{"compound": "ordered W₀.₅Mo₀.₅S₂", "space_group": "P-6m2, No. 187", "system": "Nb incorporated on the Mo sublattice", "method": "r2SCAN+rVV10 with HSE06 band edges", "(0/−) acceptor level above the valence band [eV]": 0.09, "(0/−) acceptor level below the conduction band [eV]": 1.28}
{"compound": "ordered In₀.₂₅Ga₀.₇₅N", "space_group": "P3m1, No. 156", "system": "Ni incorporated on the Ga sublattice, 1b position, fractional coordinates 1/3, 2/3, 0.26", "method": "HSE06 hybrid DFT", "(0/−) acceptor level above the valence band [eV]": 1.01, "(0/−) acceptor level below the conduction band [eV]": 0.84}